- tetragonal Y4Rh3Ag (P4/mmm): r2SCAN bare Drude plasma energy 4.63 eV, lowest bare plasma energy over all polarisations 4.28 eV, ħω of the lowest plasmon 11.53 eV, −Re(ε)/Im(ε) at a wavelength of 633 nm 0.68, fraction of incident sunlight absorbed by an opaque specimen 39 %, light transmittance τv of a 10 nm layer 49 %
- tetragonal Ba2IrAuC (P4/mmm): r2SCAN bare Drude plasma energy 4.13 eV, lowest bare plasma energy over all polarisations 2.73 eV, ħω of the lowest plasmon 2.82 eV, optical transparency window width ΔE above the plasmon 0.00 eV, −Re(ε)/Im(ε) at a wavelength of 633 nm 0.03, fraction of incident sunlight absorbed by an opaque specimen 56 %
- rhombohedral Sc4Ag2GaAl (R-3m): r2SCAN bare Drude plasma energy 3.07 eV, ħω of the lowest plasmon 12.80 eV, fraction of incident sunlight absorbed by an opaque specimen 49 %, light transmittance τv of a 10 nm layer 31 %, width of the energy range where the principal components of Re ε differ in sign 0.00 eV, absorptive part ε2 of the interband dielectric function averaged from 800 to 2500 nm 24
- La5AuSe4 (Immm): r2SCAN+rVV10 bare Drude plasma energy 2.38 eV, lowest bare plasma energy over all polarisations 1.77 eV, ħω of the lowest plasmon 11.47 eV, −Re(ε)/Im(ε) at a wavelength of 633 nm 0.47, fraction of incident sunlight absorbed by an opaque specimen 51 %, light transmittance τv of a 10 nm layer 70 %
- L21 Pd2MnSn: r2SCAN bare Drude plasma energy 6.80 eV, ħω of the lowest plasmon 12.83 eV, −Re(ε)/Im(ε) at a wavelength of 633 nm 0.54, fraction of incident sunlight absorbed by an opaque specimen 38 %, light transmittance τv of a 10 nm layer 51 %, absorptive part ε2 of the interband dielectric function averaged from 800 to 2500 nm 9.6
- Mn2RhSi (I-4m2): r2SCAN bare Drude plasma energy 2.29 eV, ħω of the lowest plasmon 17.61 eV, fraction of incident sunlight absorbed by an opaque specimen 46 %, light transmittance τv of a 10 nm layer 18 %, absorptive part ε2 of the interband dielectric function averaged from 800 to 2500 nm 32
- tetragonal Sc2Mo (P4/nmm): r2SCAN bare Drude plasma energy 2.79 eV, lowest bare plasma energy over all polarisations 1.92 eV, ħω of the lowest plasmon 11.60 eV, −Re(ε)/Im(ε) at a wavelength of 633 nm 0.00, fraction of incident sunlight absorbed by an opaque specimen 42 %, light transmittance τv of a 10 nm layer 26 %
- orthorhombic YSc2Ni (Immm): r2SCAN bare Drude plasma energy 3.94 eV, lowest bare plasma energy over all polarisations 3.48 eV, ħω of the lowest plasmon 12.59 eV, −Re(ε)/Im(ε) at a wavelength of 633 nm 0.06, fraction of incident sunlight absorbed by an opaque specimen 44 %, light transmittance τv of a 10 nm layer 33 %
- orthorhombic HfZr2As3 (Immm): r2SCAN bare Drude plasma energy 5.64 eV, lowest bare plasma energy over all polarisations 5.06 eV, ħω of the lowest plasmon 18.92 eV, fraction of incident sunlight absorbed by an opaque specimen 44 %, light transmittance τv of a 10 nm layer 39 %, width of the energy range where the principal components of Re ε differ in sign 0.00 eV
- orthorhombic Ti4IrN2 (Cmcm): r2SCAN bare Drude plasma energy 3.29 eV, lowest bare plasma energy over all polarisations 2.33 eV, ħω of the lowest plasmon 11.78 eV, fraction of incident sunlight absorbed by an opaque specimen 44 %, light transmittance τv of a 10 nm layer 21 %, width of the energy range where the principal components of Re ε differ in sign 0.00 eV
- HfRh6Ga5 (Cmmm): r2SCAN bare Drude plasma energy 3.91 eV, lowest bare plasma energy over all polarisations 2.92 eV, ħω of the lowest plasmon 18.91 eV, fraction of incident sunlight absorbed by an opaque specimen 49 %, light transmittance τv of a 10 nm layer 27 %, width of the energy range where the principal components of Re ε differ in sign 0.00 eV
- MgZn2-type EuMg2: r2SCAN bare Drude plasma energy 2.40 eV, ħω of the lowest plasmon 10.13 eV, −Re(ε)/Im(ε) at a wavelength of 633 nm 1.2, fraction of incident sunlight absorbed by an opaque specimen 30 %, light transmittance τv of a 10 nm layer 41 %, absorptive part ε2 of the interband dielectric function averaged from 800 to 2500 nm 47
- Ti2AlSn (I-4m2): r2SCAN bare Drude plasma energy 3.66 eV, lowest bare plasma energy over all polarisations 3.58 eV, ħω of the lowest plasmon 16.36 eV, fraction of incident sunlight absorbed by an opaque specimen 47 %, light transmittance τv of a 10 nm layer 25 %, width of the energy range where the principal components of Re ε differ in sign 0.00 eV
- rhombohedral Y8P3SeS4 (R-3m): r2SCAN bare Drude plasma energy 4.34 eV, lowest bare plasma energy over all polarisations 4.28 eV, ħω of the lowest plasmon 2.08 eV, optical transparency window width ΔE above the plasmon 0.26 eV, −Re(ε)/Im(ε) at a wavelength of 633 nm 1.0, fraction of incident sunlight absorbed by an opaque specimen 42 %
- trigonal Pt4Cu7Au (P-3m1): r2SCAN bare Drude plasma energy 6.81 eV, lowest bare plasma energy over all polarisations 4.66 eV, −Re(ε)/Im(ε) at a wavelength of 633 nm 0.90, fraction of incident sunlight absorbed by an opaque specimen 27 %, light transmittance τv of a 10 nm layer 28 %, width of the energy range where the principal components of Re ε differ in sign 0.00 eV
- ThCoGe (Cmcm): r2SCAN bare Drude plasma energy 2.79 eV, lowest bare plasma energy over all polarisations 2.61 eV, ħω of the lowest plasmon 15.43 eV, fraction of incident sunlight absorbed by an opaque specimen 45 %, light transmittance τv of a 10 nm layer 31 %, width of the energy range where the principal components of Re ε differ in sign 0.00 eV
- SrMgGa (P4/nmm): r2SCAN bare Drude plasma energy 3.88 eV, lowest bare plasma energy over all polarisations 1.85 eV, ħω of the lowest plasmon 10.95 eV, −Re(ε)/Im(ε) at a wavelength of 633 nm 0.20, fraction of incident sunlight absorbed by an opaque specimen 43 %, light transmittance τv of a 10 nm layer 25 %
- monoclinic Y3Au4Ge2 (C2/m): r2SCAN bare Drude plasma energy 3.05 eV, lowest bare plasma energy over all polarisations 2.56 eV, ħω of the lowest plasmon 13.37 eV, −Re(ε)/Im(ε) at a wavelength of 633 nm 0.19, fraction of incident sunlight absorbed by an opaque specimen 43 %, light transmittance τv of a 10 nm layer 30 %
- tetragonal YIrCuGe2 (I-4m2): r2SCAN bare Drude plasma energy 4.49 eV, lowest bare plasma energy over all polarisations 3.87 eV, ħω of the lowest plasmon 16.10 eV, fraction of incident sunlight absorbed by an opaque specimen 44 %, light transmittance τv of a 10 nm layer 37 %, width of the energy range where the principal components of Re ε differ in sign 0.00 eV
- Zr5Sb4 (P63/mcm): r2SCAN bare Drude plasma energy 3.12 eV, lowest bare plasma energy over all polarisations 2.54 eV, ħω of the lowest plasmon 17.80 eV, −Re(ε)/Im(ε) at a wavelength of 633 nm 0.19, fraction of incident sunlight absorbed by an opaque specimen 44 %, light transmittance τv of a 10 nm layer 33 %
- VWMo (Cm): r2SCAN bare Drude plasma energy 6.54 eV, lowest bare plasma energy over all polarisations 6.33 eV, ħω of the lowest plasmon 11.16 eV, −Re(ε)/Im(ε) at a wavelength of 633 nm 0.02, fraction of incident sunlight absorbed by an opaque specimen 35 %, light transmittance τv of a 10 nm layer 17 %
- tetragonal Sr2RhN (P4/mmm): r2SCAN+rVV10 bare Drude plasma energy 4.07 eV, lowest bare plasma energy over all polarisations 1.70 eV, ħω of the lowest plasmon 5.34 eV, fraction of incident sunlight absorbed by an opaque specimen 50 %, light transmittance τv of a 10 nm layer 45 %, width of the energy range where the principal components of Re ε differ in sign 0.00 eV
- orthorhombic Rh5ZnGa6 (Immm): r2SCAN bare Drude plasma energy 4.63 eV, lowest bare plasma energy over all polarisations 3.14 eV, ħω of the lowest plasmon 16.88 eV, fraction of incident sunlight absorbed by an opaque specimen 45 %, light transmittance τv of a 10 nm layer 30 %, width of the energy range where the principal components of Re ε differ in sign 0.00 eV
- hexagonal PtIn3Ga3Ge2 (P-62m): r2SCAN bare Drude plasma energy 5.87 eV, lowest bare plasma energy over all polarisations 5.46 eV, ħω of the lowest plasmon 13.86 eV, −Re(ε)/Im(ε) at a wavelength of 633 nm 0.72, fraction of incident sunlight absorbed by an opaque specimen 21 %, light transmittance τv of a 10 nm layer 10 %
- cubic Fr2KZnF6 (Fm-3m): r2SCAN bare Drude plasma energy 0.81 eV, ħω of the lowest plasmon 0.53 eV, interband absorption edge 0.94 eV, optical transparency window width ΔE above the plasmon 0.40 eV, fraction of incident sunlight absorbed by an opaque specimen 91 %, light transmittance τv of a 10 nm layer 82 %
- Ca2Pt4SnGe3 (P-4m2): r2SCAN bare Drude plasma energy 4.87 eV, lowest bare plasma energy over all polarisations 2.90 eV, ħω of the lowest plasmon 14.34 eV, −Re(ε)/Im(ε) at a wavelength of 633 nm 0.78, fraction of incident sunlight absorbed by an opaque specimen 36 %, light transmittance τv of a 10 nm layer 39 %
- Mn2Ni3Ir3 (Pmmm): r2SCAN bare Drude plasma energy 4.47 eV, lowest bare plasma energy over all polarisations 3.17 eV, ħω of the lowest plasmon 23.74 eV, −Re(ε)/Im(ε) at a wavelength of 633 nm 0.18, fraction of incident sunlight absorbed by an opaque specimen 31 %, light transmittance τv of a 10 nm layer 12 %
- TbRuSi (Pnma): r2SCAN bare Drude plasma energy 2.86 eV, lowest bare plasma energy over all polarisations 2.01 eV, ħω of the lowest plasmon 17.58 eV, fraction of incident sunlight absorbed by an opaque specimen 49 %, light transmittance τv of a 10 nm layer 28 %, width of the energy range where the principal components of Re ε differ in sign 0.00 eV
- tetragonal La2Pd4Ga3Sb (P-4m2): r2SCAN bare Drude plasma energy 3.87 eV, lowest bare plasma energy over all polarisations 2.20 eV, ħω of the lowest plasmon 12.27 eV, −Re(ε)/Im(ε) at a wavelength of 633 nm 0.48, fraction of incident sunlight absorbed by an opaque specimen 38 %, light transmittance τv of a 10 nm layer 35 %
- cubic V6NiSb (Pm-3): r2SCAN bare Drude plasma energy 2.96 eV, ħω of the lowest plasmon 19.47 eV, −Re(ε)/Im(ε) at a wavelength of 633 nm 0.43, fraction of incident sunlight absorbed by an opaque specimen 34 %, light transmittance τv of a 10 nm layer 16 %, absorptive part ε2 of the interband dielectric function averaged from 800 to 2500 nm 60
- orthorhombic Y4NiAu3 (Pmm2): r2SCAN bare Drude plasma energy 3.81 eV, lowest bare plasma energy over all polarisations 2.73 eV, ħω of the lowest plasmon 12.44 eV, −Re(ε)/Im(ε) at a wavelength of 633 nm 0.40, fraction of incident sunlight absorbed by an opaque specimen 38 %, light transmittance τv of a 10 nm layer 32 %
- tetragonal Y2MgAl2 (P4/mbm): r2SCAN bare Drude plasma energy 3.39 eV, lowest bare plasma energy over all polarisations 3.22 eV, ħω of the lowest plasmon 12.93 eV, −Re(ε)/Im(ε) at a wavelength of 633 nm 0.23, fraction of incident sunlight absorbed by an opaque specimen 41 %, light transmittance τv of a 10 nm layer 32 %